Simulation summary

Within PBEsol, S replacing Sb (S<sub>Sb</sub>) in zinc blende GaSb (net charge +1 e) (remark: the host's gap nearly or wholly closes in this functional) is found to have a stretching force constant between S and Ga (the 4 nearest Ga) of 1.4 eV/Å².